Q: What does r2SCAN give for cubic GaRh2Zn(210) surface in Fm-3m?
A: The work function is 4.37 eV.